First-principles data

Calculations on the gas-phase ion-pair formation e⁻ + Ga(OiPr) → Ga⁺ + OiPr⁻ + e⁻ with r2SCAN-D4//ωB97X-D3(BJ) (remark: not checked against measurements) yield a thermodynamic threshold energy at 0 K of 8.52 eV.
With CCSD(T)//PBE0-D3(BJ), we obtain for the gas-phase reaction cyclo[C(CH(CH3)2)CH2CH2CH(CH3)CH2CH] → cyclo[C(C(CH2)(CH3))CH2CH2CH(CH3)CH2CH] + H2 (remark: not checked against measurements) a Δ$_{r}$H(298 K) of 107.8 kJ mol⁻¹.